Computed values

Q: What does DFT-HSE06 give for CoNiCu10 (space group C2/m)?
A: The net magnetic moment is 0.2 μB/atom.

Task: estimate the TASK result for L21 TaCo2Al (-2.25% biaxial strain in the (001) plane).
Answer: net magnetic moment 0.5 μB/atom
Experiment gives unstrained TaCo2Al (L2_1, Fm-3m) a saturation moment per atom of 0.375 μB.

Q: What does HSE06+D3(BJ) give for VWS3Se (space group P3m1)?
A: The net magnetic moment is 0.2 μB/atom.

Q: What does DFT-HSE06 give for RuAuF6 (space group R-3) (remark: not the ground state)?
A: The net magnetic moment is 0.4 μB/atom.

Task: estimate the DFT-HSE06 result for Sc3TiAu4 (space group P4/mmm).
Answer: net magnetic moment 0.2 μB/atom

Task: estimate the DFT (LDA) result for VTi3 (space group Fm-3m).
Answer: net magnetic moment 0.0 μB/atom

Task: estimate the DFT-r2SCAN result for Fe2Pd4CuPt (space group Cmmm).
Answer: net magnetic moment 1.0 μB/atom

Task: estimate the OFR2 result for L12 Ni3Fe (space group Pm-3m) (-3% uniaxial strain along [110]).
Answer: net magnetic moment 1.2 μB/atom
Measurements on unstrained Ni3Fe (Cu3Au type, Pm-3m) find a saturation moment per atom of 1.2 μB (ordered, approximate).

Task: estimate the DFT-HSE06 result for MnHgCl2 (space group C2/m) (+0.8% biaxial strain in the (010) plane) (remark: doubtful: it relaxed to a cell whose proportions differ from the given one's by over 8%).
Answer: net magnetic moment 0.0 μB/atom

Task: estimate the DFT-PBEsol result for RbOsF6 (space group R-3).
Answer: net magnetic moment 0.4 μB/atom

Q: What does DFT-PBEsol give for Dy2O2Se (space group P-3m1)?
A: The net magnetic moment is 2.0 μB/atom.

Q: What does rev-vdW-DF2+SOC give for Rh2Cu3 (space group I4/mmm) (remark: doubtful)?
A: The net magnetic moment is 0.2 μB/atom.

Q: What does DFT-HSE06 give for CoCu5 (space group P4/mmm) (+2.25% uniaxial strain along [001])?
A: The net magnetic moment is 0.4 μB/atom.

Task: estimate the DFT-r2SCAN result for Mn2InGa2 (space group Cmmm) (remark: not the ground state).
Answer: net magnetic moment 1.5 μB/atom

Task: estimate the mBJ result for AgMn2InTe4 (space group I-42m).
Answer: net magnetic moment 0.0 μB/atom

Q: What does MS-B86bl give for Ni5Al (space group Cmmm) (-3% uniaxial strain along [001])?
A: The net magnetic moment is 0.3 μB/atom.

Task: estimate the HSE06+D3(BJ) result for HfVBr6 (space group P-31m).
Answer: net magnetic moment 0.0 μB/atom

Q: What does HSE12 give for NiPt2Co (space group P4/mmm)?
A: The net magnetic moment is 1.1 μB/atom.

Q: What does DFT-r2SCAN give for Mg2LaScMn4Al2 (space group C222)?
A: The net magnetic moment is 0.9 μB/atom.

Task: estimate the HSEsol result for LaNiO2 (space group P4/mmm).
Answer: net magnetic moment 0.2 μB/atom

Q: What does sX-LDA give for Gd3ScS (space group Pm-3m)?
A: The net magnetic moment is 5.1 μB/atom.

Task: estimate the DFT-HSE06 result for Fe2Al (space group P-3m1).
Answer: net magnetic moment 1.8 μB/atom

Q: What does MS1 give for MnC2N2S2 (space group P-1)?
A: The net magnetic moment is 0.0 μB/atom.

Q: What does DFT-PBEsol give for CdMn2SnO6 (space group R3)?
A: The net magnetic moment is 0.8 μB/atom.